First-principles data

Bi3Mg4Na4Ru (P-1)
functional: r2SCAN
density: 4.66 g/cm³
energy above competing phases: 277 meV/atom
cohesive energy: 2.19 eV/atom

AuMgMnTe6 (Pca2_1)
functional: r2SCAN
density: 6.75 g/cm³
cohesive energy: 2.78 eV/atom
states at Fermi level: 0.33 per eV per atom